Calculated properties

Formula, Space group, Case, Functional, Mean distance from B to 2 O neighbours (for the defect's B) [Å]
hafnon (HfSiO4), -, "B(Si)–Y(Hf), q = 0, point group Cs", HSE06 at r²SCAN's lattice, 1.378
MgO, Fm-3m, "B on Mg's site next to Sc on Mg's site, charge 0, C1 symmetry", RPBE at r²SCAN's lattice, 1.508